{"compound": "LaSiGeTaO8", "space_group": "I-4m2, no. 119", "method": "PBEsol", "enthalpy of mixing ΔH_mix from the I-4m2 end members LaSi2TaO8 and LaGe2TaO8 [meV per atom]": 11.69}